DFT results

DFT-r2SCAN predicts that the (001) surface plane of LiPd<sub>3</sub>H<sub>4</sub> (space group Pbam) has a γ<sub>surf</sub> of 0.96 J/m².
PBE0 predicts that BaAl<sub>4</sub>SnTe<sub>8</sub> (space group C2) has a calculated E<sub>g</sub> (direct) of 3.02 eV, a bandgap calculated with spin–orbit coupling (SOC) of 2.55 eV and a D<sub>calc</sub> of 4.83 g/cm³.
HSE06, on the structure from r²SCAN+rVV10 predicts that silver selenite (space group P2<sub>1</sub>/c) has a high-frequency dielectric constant (HSE06) of 4.25.
DFT-r2SCAN predicts that MgOs2O6 (space group C2/m) has a magnetization M of 0.00 μB/atom.
Boltzmann equation in r²SCAN+rVV10 gives Cs<sub>5</sub>RbIn<sub>2</sub>Bi<sub>2</sub>As<sub>2</sub> (space group C2/m) (temperature: 300) an isotropically averaged lattice contribution to the thermal conductivity at 300 K (vdW-corrected r2SCAN) of 0.26 W/mK, a worst-direction phonon thermal conductivity k<sub>ph</sub> at 300 K (Boltzmann transport, r2SCAN) of 0.17 W/mK, a r2SCAN Boltzmann-transport lattice thermal conductivity anisotropy (highest/lowest direction) at 300 K of 2.31, an average phonon linewidth-to-frequency ratio at 300 K from the Boltzmann transport equation with r2SCAN of 5.33 % and a proportion of κ<sub>L</sub> due to wave-like phonon tunnelling at 300 K (Boltzmann equation, r2SCAN) of 37.76 %.
DFT-r2SCAN gives SrCu<sub>9</sub>Au<sub>4</sub> (space group I4/mcm) an incompressibility of 115 GPa.
DFT-HSE06 gives CsZnGaSb<sub>2</sub> (space group I-4m2) a magnetization M of 0.00 μB/atom.
DFT-r2SCAN predicts that the (112) surface of Sc3ZnAl7Ge (space group Pmmm) has a γ<sub>surf</sub> of 1.33 J/m².